When the (11-20) surface plane of BaSrF4 (R-3m, #166) (4.3 Å film) is calculated with HSE06@PBE, the calculated band gap is 7.71 eV.

We ran MACE-MPA-0 (machine-learned potential) on the (110) surface plane of NiAg2Al5 (Pmm2, #25) (9.3 Å film) and found that its surface energy is 0.65 J/m2.

We ran DFT (PBEsol) on Sb_Si (site 2 of 5) in SiC (P3m1, #156) (1 in 20) (remark: doubtful) and found that its substitution energy is 4.35 eV.

We ran rev-vdW-DF2 on the (001) surface plane of beta-FeB (9.9 Å film) and found that its work function is 5.02 eV. Experiment gives FeB (Pnma) a work function of 3.6 eV.

We ran MACE-MPA-0 (machine-learned potential) on Ga3As2Bi (I-4m2, #119) and found that its volume is 26.6 Å³/atom.

When the (100) surface of W2Mo3 (C2/m) (12.8 Å film) is calculated with MACE-MPA-0 (machine-learned potential), the surface energy is 3.15 J/m2.

When the (001) surface of CoNiGeSi (P21/m) (5.9 Å film) is calculated with DFT (PBE), the density of states within about 0.2 eV of the Fermi level is 0.681 states/eV per atom.

We ran DFT (PBEsol) on the (110) surface plane of anatase-type ZrO2 (I41/amd, #141) (4.2 Å film) and found that its surface energy is 1.81 J/m2. When ZrO2 (monoclinic, P21/c) is measured, the mean surface energy is 1.9 J/m² (surface enthalpy, derived from experimental data).

We ran PBE+D3(BJ) on W_i^0 in WMoO4 (P-6m2, #187) (24-atom cell) and found that its largest shift of a host atom is 0.216 Å.

We ran PET-OMAD-S (machine-learned potential) on the (10-10) surface plane of TaGeC2 (P63mc, #186) (5.6 Å film) and found that its surface energy is 1.70 J/m2.

We ran DFT (PBE) on the (11-20) surface plane of Ge3C (P-6m2, #187) (9.1 Å film) and found that its mean distance to the nearest neighbour is 2.118 Å, its distance between the film's outermost nuclei is 8.863 Å and its shortest distance between two atoms is 1.355 Å.

When Ta_i^0 in M'-YTaO4 (24-atom cell, from the pure elements) is calculated with DFT (PBEsol), the defect formation energy is 4.37 eV.

We ran HSE06 hybrid DFT on v_Bi^0 in Bi2O2S (Fmmm, #69) (25-atom cell) and found that its calculated widest gap near the Fermi level is 1.620 eV, its calculated gap between filled and empty levels is 0.000 eV, its net spin moment of the cell is 3 μB and its largest spin moment on one atom is 0.507 μB.

We ran DFT (PBEsol) on v_Cu^0 (site 2 of 2) in RhPtCu6 (P-6m2, #187) (24-atom cell) and found that its mean outward shift of the defect site's first shell of neighbours is -0.021 Å and its largest shift of a host atom is 0.086 Å.

When KI (Pm-3m) is calculated with DFT (PBE), the lattice constant a is 4.345 Å, the density is 3.360 g/cm³, the mean distance to the nearest neighbour is 3.763 Å and the shortest distance between two atoms is 3.763 Å. As measured, KI (NaCl type, Fm-3m) has a density of 3.12 g/cm³.

We ran DFT (PBEsol) on Ag_Ir (next to 3 Ga and 6 Th) in ThIrGa (P31m, #157) (1 in 9) and found that its density of states within about 0.4 eV of the Fermi level is 0.603 states/eV per atom.

We ran DFT (PBE) on Ga_Co in CoNiSi4 (R-3m, #166) (1 in 4) and found that its density of states within about 0.4 eV of the Fermi level is 0.272 states/eV per atom.

We ran rVV10 on an atomically thin sheet of MoSeTe (Pmn21, #31) (2 layers) (remark: doubtful) and found that its ionization energy is 5.03 eV.

When Cs3Sn2PbBr9 (P-3m1, #164) is calculated with DFT (PBEsol), the energy of mixing from CsPbBr3 and CsSnBr3 in the Pm-3m structure is 0.790 meV/atom.

When H_i^0 in CdZnSSe (P3m1, #156) (36-atom cell) is calculated with DFT (PBE), the largest shift of a host atom is 1.407 Å.

When a (100) film of WNb (about 10 Å thick, with Ni for the outermost Nb) is calculated with DFT (PBE), the calculated band gap is 0.00 eV.

When C_P (next to 3 Al and 1 Ga) in Ga3Al3P2N4 (Cm, #8) (1 in 6) is calculated with DFT (PBE), the net spin moment of the cell is 0.943 μB and the largest spin moment on one atom is 0.134 μB.

When a (111) slab of NbZn3 (about 9 Å thick, with Cd for the outermost Zn) is calculated with DFT-LDA, the density of states within about 0.2 eV of the Fermi level is 0.724 states/eV per atom.

We ran r2SCAN meta-GGA on the (11-20) surface of IrCu (R-3m) (8.0 Å film) and found that its work function is 4.61 eV.

We ran r²SCAN+SOC on As substituting for Se in NbMoS2Se2 (P-6m2) (1 in 8) (remark: doubtful: it includes the strain energy of another functional's geometry) and found that its substitution energy is 1.75 eV.

When v_Sb^0 in In2GaAs2Sb (P3m1, #156) (24-atom cell) is calculated with r2SCAN meta-GGA, the density of states within about 0.4 eV of the Fermi level is 0.148 states/eV per atom.

When FePd3 (Pmmm, #47) is calculated with MACE-MPA-0 (machine-learned potential), the lowest optical phonon at the zone centre (negative if imaginary) is 97.60 cm⁻¹.

When SbPbAsO6 (P312, #149) is calculated with r2SCAN meta-GGA, the volume is 13.7 Å³/atom.

We ran DFT-LDA on Na substituting for Li (site 2 of 5) in Li5CuCl6 (P3m1) (1 in 15) (remark: doubtful: it includes the strain energy of another functional's geometry) and found that its substitution energy is 0.33 eV.

We ran DFT (PBE) on v_Sb^0 in InSb (P3m1, #156) (36-atom cell) (remark: doubtful) and found that its net spin moment of the cell is 0.093 μB and its largest spin moment on one atom is 0.008 μB.

When Ga2PAs (P-4m2, #115) is calculated with DFT (PBE), the lattice constant a is 3.978 Å and the lattice constant c is 11.24 Å.

We ran r²SCAN+D3(BJ) on the (110) surface plane of orthorhombic tridymite (SiO2) (C2221, #20) (4.4 Å film) and found that its ionization energy is 8.79 eV. Experimentally, SiO2 (amorphous) has an ionisation energy of 9.4 eV.